Computed values

According to HSE06+SOC, LuAl3C3 (P63/mmc) has a relaxation-time-normalized electrical conductivity of the undoped crystal at 300 K of 3.1e-06 ×10¹⁸ per Ω m s.
At the HSE06+SOC level, Ba2ZnBiP (P21/m) shows an electrical conductivity per relaxation time σ/τ of the undoped material in its most conductive direction at 300 K of 2.2e-05 ×10¹⁸ per Ω m s, a second-largest eigenvalue of the σ/τ tensor at zero doping and 300 K of 6e-06 ×10¹⁸ per Ω m s and a smallest eigenvalue of the σ/τ tensor at zero doping and 300 K of 4.5e-06 ×10¹⁸ per Ω m s.
At the HSE06+SOC level, AgPdRhO4 (Imma) shows a σ_a/τ (undoped, 600 K) of 9e-05 ×10¹⁸ per Ω m s, a σ_a/τ (undoped, 900 K) of 0.0089 ×10¹⁸ per Ω m s, an undoped electrical conductivity over relaxation time along the b axis at 600 K of 8.1e-05 ×10¹⁸ per Ω m s, an undoped electrical conductivity over relaxation time along the b axis at 900 K of 0.0080 ×10¹⁸ per Ω m s, a σ_cc/τ at zero doping and T = 600 K of 8.3e-05 ×10¹⁸ per Ω m s and a σ_cc/τ at zero doping and T = 900 K of 0.0066 ×10¹⁸ per Ω m s.
According to HSE06+SOC, Ca4BiSbS (I4mm) has a relaxation-time-normalized electrical conductivity of the undoped crystal at 600 K of 0.00012 ×10¹⁸ per Ω m s and a relaxation-time-normalized electrical conductivity of the undoped crystal at 900 K of 0.0069 ×10¹⁸ per Ω m s.
At the HSE06+SOC level, Ba4BiSbO (I4mm) shows a relaxation-time-normalized electrical conductivity of the undoped crystal at 300 K of 1.4e-06 ×10¹⁸ per Ω m s.
At the r2SCAN+SOC level, KAuTe (P63/mmc) (remark: The undoped crystal's own electrons and holes change the coefficient by 10 μV/K or more up to 10²⁰ per cm³ at 300 K, up to 10²⁰ at 600 K and up to 10²⁰ at 900 K, and the second set's often at heavier doping and lower temperature too. Those values, of which some even have their sign reversed, hang on the overlap, and on giving electrons and holes the same relaxation time. r2SCAN can close a real gap) shows a σ_cc/τ at zero doping and T = 600 K of 0.18 ×10¹⁸ per Ω m s.
At the HSE06+SOC level, Sr3Mo2N6 (Imm2) shows a relaxation-time-normalized electrical conductivity of the undoped crystal at 900 K of 5.6e-05 ×10¹⁸ per Ω m s.
According to r2SCAN+SOC, CdC6O4Cl2·3H2O (C2/c) (remark: The undoped crystal's own electrons and holes change the coefficient by 10 μV/K or more up to 10¹⁸ per cm³ at 900 K, and the second set's often at heavier doping and lower temperature too. Those values hang on the gap, and on giving electrons and holes the same relaxation time. r2SCAN usually makes a gap too narrow. HSE06 gives these bands a gap of 2.11 eV; The holes are so heavy that they may hop rather than move in bands, which the calculation assumes) has a relaxation-time-normalized electrical conductivity of the undoped crystal at 600 K of 1.5e-05 ×10¹⁸ per Ω m s.
At the r2SCAN+SOC level, 6-MnP4 (remark: The undoped crystal's own electrons and holes change the coefficient by 10 μV/K or more up to 10¹⁸ per cm³ at 600 K and up to 10¹⁹ at 900 K, and the second set's often at heavier doping and lower temperature too. Those values hang on the gap, and on giving electrons and holes the same relaxation time. r2SCAN usually makes a gap too narrow) shows a relaxation-time-normalized electrical conductivity of the undoped crystal at 300 K of 5e-06 ×10¹⁸ per Ω m s.
According to r2SCAN+SOC, Cs3Bi2Br9 perovskite has a relaxation-time-normalized electrical conductivity of the undoped crystal at 900 K of 4.4e-05 ×10¹⁸ per Ω m s.
According to HSE06+SOC, Ge5Te4Se (C2/m) has a second-largest eigenvalue of the σ/τ tensor at zero doping and 900 K of 2.8 ×10¹⁸ per Ω m s.
According to r2SCAN+SOC, BaCu2S2 (Pnma) has a σ_a/τ (undoped, 600 K) of 9e-06 ×10¹⁸ per Ω m s, an undoped electrical conductivity over relaxation time along the b axis at 600 K of 4.3e-05 ×10¹⁸ per Ω m s and a σ_cc/τ at zero doping and T = 600 K of 7.1e-06 ×10¹⁸ per Ω m s.
At the r2SCAN+SOC level, BaSrOTe (P4/nmm) shows a σ_a/τ (undoped, 900 K) of 0.00012 ×10¹⁸ per Ω m s and a σ_cc/τ at zero doping and T = 900 K of 7.1e-05 ×10¹⁸ per Ω m s.
At the r2SCAN+SOC level, Mg2Ga2S5 (P-3m1) shows a σ_a/τ (undoped, 900 K) of 0.00013 ×10¹⁸ per Ω m s and a σ_cc/τ at zero doping and T = 900 K of 3.2e-05 ×10¹⁸ per Ω m s.
At the r2SCAN+SOC level, WMo2Se2S4 (P3m1) (remark: The undoped crystal's own electrons and holes change the coefficient by 10 μV/K or more up to 10¹⁹ per cm³ at 900 K, and the second set's often at heavier doping and lower temperature too. Those values hang on the gap, and on giving electrons and holes the same relaxation time. r2SCAN usually makes a gap too narrow. HSE06 gives these bands a gap of 1.08 eV) shows a σ_cc/τ at zero doping and T = 600 K of 0.00033 ×10¹⁸ per Ω m s and a σ_cc/τ at zero doping and T = 900 K of 0.0064 ×10¹⁸ per Ω m s.
At the HSE06+SOC level, Cu2HgGeTe2S2 (Fmm2) shows a σ_a/τ (undoped, 300 K) of 0.00052 ×10¹⁸ per Ω m s, a σ_a/τ (undoped, 600 K) of 0.082 ×10¹⁸ per Ω m s, a σ_a/τ (undoped, 900 K) of 0.66 ×10¹⁸ per Ω m s, an undoped electrical conductivity over relaxation time along the b axis at 300 K of 0.00040 ×10¹⁸ per Ω m s, an undoped electrical conductivity over relaxation time along the b axis at 600 K of 0.060 ×10¹⁸ per Ω m s and an undoped electrical conductivity over relaxation time along the b axis at 900 K of 0.45 ×10¹⁸ per Ω m s.